With OrbMol (a learned potential, on PBE0 structures), we obtain for the oxidative addition of the H3Si–SiH3 bond to In(SiH3) an insertion barrier ΔE‡ of 102.81 kJ mol⁻¹, a ΔrE of -51.45 kJ mol⁻¹ and a triplet energy of the inserting species relative to its singlet of 124.65 kJ mol⁻¹.